{"formula": "In4GaSbAs4", "sg": "Imm2", "xc": "DFT (PBEsol)", "formation energy referenced to the Imm2 phases of In4GaSb5 and In4GaAs5 [meV per atom]": 1.612}
{"formula": "In4GaSb3As2", "sg": "Cm", "xc": "DFT (PBEsol)", "formation energy referenced to the Imm2 phases of In4GaSb5 and In4GaAs5 [meV per atom]": 9.554}
{"formula": "In4GaSb2As3", "sg": "Cm", "xc": "PBEsol+D3(BJ)", "formation energy referenced to the Imm2 phases of In4GaSb5 and In4GaAs5 [meV per atom]": 7.726}